Computed values

Within r²SCAN on HSE06 geometries, antisite Si on the Hf sublattice complexed with Ti on the Hf site in hafnon (HfSiO4) (charge -1, spin 1/2, about Cs symmetry, nucleus: Ti with 7 O at 1.97 to 2.21 Å, part of the defect and with the most spin) (remark: transition-metal guests' couplings missed their lab check; the orbital term is left out, and may be large; in a test radical the isotropic part was over 25% off the all-electron value) is found to have an axial ⁴⁷Ti hyperfine coupling b (A∥ = a + 2b) of 15.6 MHz.